Calculated properties

scheelite O4ScV, (001) facet | r2SCAN meta-GGA | ionisation energy 8.1 eV
Li4Hg2O3 (lithium mercury oxide) (C2/m, monoclinic), (111) facet | r2SCAN meta-GGA | ionisation energy 4.8 eV
BC7Li (Pnma, orthorhombic), (001) facet | r²SCAN+rVV10 | ionisation energy 2.4 eV
BiNbReO6 (P-1), (001) surface | r2SCAN meta-GGA | ionisation energy 3.4 eV
K5Ag8ScF32 (P422), (110) surface | r2SCAN meta-GGA | ionisation energy 8.1 eV
BaZrN2 (barium zirconium nitride) (P4/nmm, tetragonal), (001) facet | r2SCAN meta-GGA | ionisation energy 2.2 eV
B4MgO7 (Pmn21, orthorhombic), (110) facet | r²SCAN+rVV10 | ionisation energy 7.0 eV
ScAlO3 (Cmcm), (011) surface | r2SCAN meta-GGA | ionisation energy 7.7 eV
K2Mo2O7 (C2/c), (100) surface | r2SCAN meta-GGA | ionisation energy 7.6 eV
Al2O5Si (C2/m, monoclinic), (001) facet | r2SCAN meta-GGA | ionisation energy 7.8 eV
AlFe4GeO8 (P21, monoclinic), (100) facet | r2SCAN meta-GGA | ionisation energy 4.4 eV
SSe2Ti (P21/m, monoclinic), (001) facet | r²SCAN+rVV10 | ionisation energy 5.4 eV